Calculated properties

We ran r2SCAN on Sn₃Mg₄Ba₂Ge (P-4m2) and found that its ⟨ε_2^inter⟩ (800–2500 nm) is 9.1.
We ran r2SCAN on GaNb₄C₂N (P-6m2) and found that its ⟨ε_2^inter⟩ (800–2500 nm) is 29.